Computed values

rhombohedral lanthanum aluminate (space group R3̄c, #167), N at the O position (NO), in its lowest form at each charge by r2SCAN (remark: rough, as the host's stress is far from linear; not checked against measurements) => pressure coefficient of the (+3/0) transition level relative to the valence band maximum -24 meV/GPa, pressure dependence of the (+3/0) level depth below EC, d(EC − ET)/dP 18 meV/GPa
α-quartz SiO2 (space group P3221), interstitial H, in its lowest form at each charge by HSE06 (remark: energies and stresses disagree on it; not checked against measurements) => pressure coefficient of the (+1/-1) transition level relative to the valence band maximum 64 meV/GPa, pressure dependence of the (+1/-1) level depth below EC, d(EC − ET)/dP 41 meV/GPa